According to r2SCAN+rVV10, the etch step (*O)(*Si)(*SiH)SiH + HCl(g) → (*O)(*SiH)SiHCl + *SiH (HCl breaking the Si-Si back bond; O inserted in one of its back bonds) on Si(100)-(2×1), with one H on each dimer atom (1.18 nm² cell) has an outward dipole moment of the cell with the products adsorbed, relative to the unreacted surface of -0.09 e Å.
According to r2SCAN+rVV10, the etch step (*O)GeF3 + H2O(g) → *OH + GeF3(OH)(g) (H2O breaking the last Ge-O back bond; once the site has reacted with 2 HF; Ge in place of the reacting Si atom; the site also has a dative bond to *OH) on α-cristobalite SiO2(101) at a single-silanol coverage of 4.9 groups/nm² (1.63 nm² cell) has a dipole moment change Δμ_z per cell (z pointing out of the surface, after minus before the step, any volatile product removed) of -0.06 e Å.